DFT results

rhombohedral Hf3VTe8 (R-3m, no. 166)
functional: r²SCAN+rVV10
layer net moment: 1.92 μB per formula unit
layer thickness between outermost nuclei: 3.60 Å
layer strain when freed: 0.0 %
layer spacing in the crystal: 7.01 Å
shortest contact between layers: 4.10 Å

monoclinic C8H8CuN6O4 (P2_1/c, no. 14)
functional: r²SCAN+rVV10
layer net moment: 1 μB per formula unit
layer thickness between outermost nuclei: 11.43 Å
layer spacing in the crystal: 11.14 Å
shortest contact between layers: 2.51 Å